Calculations on chlorine interstitial migration in IrO2 in No. 136 (at rest Cl takes a site of O and pushes that atom out) with RPBE on rescaled r2SCAN geometries (remark: not checked against measurements; an unconverged hop may be higher; a lower path may have been missed; reaching this path from the most stable site may cost more) yield a migration energy Em along [001] excluding zero-point energy of 0.72 eV and a ZPE-corrected migration barrier in the [001] direction (ZPE from r2SCAN) of 0.69 eV.